hexagonal CrSe2 (space group P63/mmc), T = 300 K by r2SCAN+rVV10 -> 3rd-order/2nd-order force ratio in percent for thermal displacements with classical statistics 16, four-phonon scattering as a percentage of all scattering of heat-carrying phonons 4, percent of lattice heat conduction due to interband phonon tunneling 0.00